Simulation summary

According to HISS, Si substituting for C (site 1 of 6) in Ta2Mo3CrC6 in P3m1 (1 in 24) has a density of electronic states g(E) within roughly 0.4 eV on either side of the Fermi level of 0.320 states/eV per atom.
According to PBEsol, a hafnium dopant on a niobium site (Hf$_\text{Nb}$) in tetragonal NbCoAl in I4mm, no. 107 (1 of 9 replaced) has a density of electronic states g(E) within roughly 0.4 eV on either side of the Fermi level of 0.863 states/eV per atom, a spin polarization ratio near the Fermi energy of -0.24 %, a net spin magnetization integrated over the cell of 0.460 μ_B and a largest atomic spin magnetic moment of 0.103 μ_B.
At the BLYP level, a neutral carbon monovacancy (V$_\text{C}$) (next to 3 Hf and 3 Ti) in rhombohedral Hf$_{2}$WTiC$_{4}$ in R3m, no. 160 (supercell of 32 atoms) shows a density of electronic states g(E) within roughly 0.4 eV on either side of the Fermi level of 0.283 states/eV per atom.
According to PBEsol, a gold dopant on a copper site (Au$_\text{Cu}$) (site 2 of 2) in tetragonal Cu$_{3}$Zn in I4/mmm, no. 139 (1 of 24 replaced) has a density of electronic states g(E) within roughly 0.4 eV on either side of the Fermi level of 0.278 states/eV per atom.
According to PBEsol, a tin dopant on a silicon site (Sn$_\text{Si}$) (10-fold site) in tetragonal Ce$_{5}$Si$_{3}$ in I4/mcm, no. 140 (1 of 12 replaced) has a density of electronic states g(E) within roughly 0.4 eV on either side of the Fermi level of 3.339 states/eV per atom, a spin polarization ratio near the Fermi energy of 37.87 %, a net spin magnetization integrated over the cell of 15.16 μ_B and a largest atomic spin magnetic moment of 0.618 μ_B.
At the r2SCAN level, a lead dopant on an arsenic site (Pb$_\text{As}$) in tetragonal SrRh$_{2}$As$_{2}$ in I4/mmm, no. 139 (1 of 10 replaced) shows a density of electronic states g(E) within roughly 0.4 eV on either side of the Fermi level of 0.623 states/eV per atom.
According to PBEsol, monoclinic Eu$_{2}$PtCuAl$_{4}$ in Pm, no. 6 has a density of electronic states g(E) within roughly 0.4 eV on either side of the Fermi level of 2.046 states/eV per atom, a spin polarization ratio near the Fermi energy of 77.18 % and a largest atomic spin magnetic moment of 6.723 μ_B.
According to r2SCAN, a zinc dopant on a cobalt site (Zn$_\text{Co}$) (next to 2 Co, 6 Ni and 4 Pt) in tetragonal Co$_{3}$Pt$_{2}$Ni$_{3}$ in P-4m2, no. 115 (1 of 12 replaced) has a density of electronic states g(E) within roughly 0.4 eV on either side of the Fermi level of 0.817 states/eV per atom, a spin polarization ratio near the Fermi energy of -66.25 %, a net spin magnetization integrated over the cell of 33.75 μ_B and a largest atomic spin magnetic moment of 2.087 μ_B.
At the HSE06 level, triclinic Ta$_{5}$MoC$_{5}$ in P1, no. 1 shows a density of electronic states g(E) within roughly 0.4 eV on either side of the Fermi level of 0.277 states/eV per atom.
At the optB88-vdW level, a platinum dopant on a rhodium site (Pt$_\text{Rh}$) (next to 12 Rh) in trigonal RuRh in P-3m1, no. 164 (25% Pt doping) shows a density of electronic states g(E) within roughly 0.4 eV on either side of the Fermi level of 1.211 states/eV per atom.
According to HSEsol, Br substituting for S (site 4 of 4) in Ta2WMoS8 in Imm2 (1 in 16) has a density of electronic states g(E) within roughly 0.4 eV on either side of the Fermi level of 0.298 states/eV per atom.
According to r2SCAN, a neutral Ti vacancy in a sheet of Ti2MnTe6 (27-atom cell) has a density of electronic states g(E) within roughly 0.4 eV on either side of the Fermi level of 0.442 states/eV per atom, a spin polarization ratio near the Fermi energy of 1.51 %, a net spin magnetization integrated over the cell of 7.93 μ_B and a largest atomic spin magnetic moment of 3.236 μ_B.
At the r2SCAN level, a neutral titanium monovacancy (V$_\text{Ti}$) (next to 2 Cu, 4 Mo and 8 Ti) in tetragonal Ti$_{5}$MoCu$_{2}$ in I4/mmm, no. 139 (supercell of 32 atoms) shows a density of electronic states g(E) within roughly 0.4 eV on either side of the Fermi level of 1.254 states/eV per atom.
According to HSE06, a copper dopant on a nickel site (Cu$_\text{Ni}$) in cubic TaNi$_{3}$ in Pm-3n, no. 223 (1 of 24 replaced) has a density of electronic states g(E) within roughly 0.4 eV on either side of the Fermi level of 0.489 states/eV per atom.
According to vdW-DF-C09, a neutral zinc monovacancy (V$_\text{Zn}$) in tetragonal HfAgZn in I4mm, no. 107 (supercell of 27 atoms) has a density of electronic states g(E) within roughly 0.4 eV on either side of the Fermi level of 0.762 states/eV per atom.
According to HSE06, an arsenic dopant on a silicon site (As$_\text{Si}$) (next to 4 Co and 6 Si) in rhombohedral MoRuCoSi$_{3}$ in R3m, no. 160 (1 of 18 replaced) (remark: doubtful: the cell isn't fully relaxed) has a density of electronic states g(E) within roughly 0.4 eV on either side of the Fermi level of 0.245 states/eV per atom.
At the HISS level, Ag2In in Pnma shows a density of electronic states g(E) within roughly 0.4 eV on either side of the Fermi level of 0.236 states/eV per atom.
At the HSE06 level, a neutral titanium monovacancy (V$_\text{Ti}$) (next to 6 Al and 6 Ti) in hexagonal Ti$_{2}$Al in P-62m, no. 189 (supercell of 36 atoms) shows a density of electronic states g(E) within roughly 0.4 eV on either side of the Fermi level of 0.545 states/eV per atom.
At the HSEsol level, trigonal In$_{2}$PSb in P3m1, no. 156 shows a density of electronic states g(E) within roughly 0.4 eV on either side of the Fermi level of 0.039 states/eV per atom.
At the LDA level, an indium dopant on a gallium site (In$_\text{Ga}$) in tetragonal Ti$_{3}$MoGa$_{2}$ in P4/mmm, no. 123 (1 of 8 replaced) shows a density of electronic states g(E) within roughly 0.4 eV on either side of the Fermi level of 0.740 states/eV per atom.
According to LDA, a neutral oxygen monovacancy (V$_\text{O}$) in tetragonal CaY$_{2}$AlO in P4/mmm, no. 123 (supercell of 30 atoms) has a density of electronic states g(E) within roughly 0.4 eV on either side of the Fermi level of 0.543 states/eV per atom.
At the HSE06 level, ScPd3Au3 in R-3 shows a density of electronic states g(E) within roughly 0.4 eV on either side of the Fermi level of 0.353 states/eV per atom.
According to LDA, a gadolinium dopant on a titanium site (Gd$_\text{Ti}$) (12-fold site) in tetragonal Ti$_{5}$Se$_{4}$ in I4/m, no. 87 (1 of 15 replaced) has a density of electronic states g(E) within roughly 0.4 eV on either side of the Fermi level of 0.811 states/eV per atom, a spin polarization ratio near the Fermi energy of -2.07 %, a net spin magnetization integrated over the cell of 7.482 μ_B and a largest atomic spin magnetic moment of 6.987 μ_B.
At the HSE06 level, a neutral Mo vacancy in NbW4Mo in P3m1 (36-atom cell) shows a density of electronic states g(E) within roughly 0.4 eV on either side of the Fermi level of 0.400 states/eV per atom.